We ran r2SCAN+rVV10 on the reaction Mo(CO)6 → MoC6O6(NH2)* (in which the surface's Si-N bond parts, with what it took from the surface in brackets) at a full inhibitor layer of methanesulfonic acid (bound by MeSO3H + NH2* → CH3SO3* + NH3; 3.4 per nm²) on amorphous Si<sub>3</sub>N<sub>4</sub> with surface densities of 4.3 NH<sub>2</sub> and 4.3 NH per nm² (1.16 nm² of surface per supercell) (remark: an unconfirmed saddle; one patch of a glass that a learned potential made; the slab has a lower form) and found that its transition-state O–Si distance (reacting atoms) is 2.24 Å, its transition-state C–N distance (reacting atoms) is 1.48 Å and its transition-state Si–N distance (reacting atoms) is 1.92 Å.